compound, system, theory, remark, core-level Hf 4f7/2 binding-energy shift (relative to the substrate's own line) [eV]
F-terminated amorphous HfO2 (6.7 F nm⁻²), "surface Hf atom (bonded to 3 O and 3 F, and to N of the adsorbate; 2.7 Å below the adsorbate-free surface's top heavy atom) beside intact adsorbed HNMe2, surface concentration Γ = 0.84 nm⁻²", PBEsol ΔSCF on r2SCAN+rVV10 geometries, "its lab check passed, but had no case like this; one small patch, and a learned potential made the glass; the surface is metastable, as it has a lower form; a bond of the surface opens; less sure for a transition metal in a compound", 0.53